First-principles data

When 1T-TiSSe is calculated with optB88-vdW, the energy of formation is -1.4 eV per atom.

We ran PBE+U on Li3FeAs2O8 (C2/c) and found that its energy of formation is -2.0 eV per atom.

When W2V2SeTe7 (Pm) is calculated with DFT-LDA (remark: doubtful: it includes the strain energy of another functional's geometry), the energy of formation is -0.3 eV per atom.

When PdRuSi (Amm2) is calculated with DFT (PBEsol), the energy of formation is -0.5 eV per atom.

When In$_2$ScAlN$_4$ (R3m) is calculated with PET-OMat-S (machine-learned potential), the energy of formation is -0.6 eV per atom.

We ran MACE-MPA-0 (machine-learned potential) on Ru3O8 (Cmmm) and found that its energy of formation is -0.9 eV per atom.

We ran PET-OMat-S (machine-learned potential) on RuNiSi$_2$ (Pmn2$_1$) and found that its energy of formation is -0.5 eV per atom.

When TaNb$_2$AsO$_{10}$ (Pm) is calculated with DFT (PBEsol), the energy of formation is -2.3 eV per atom.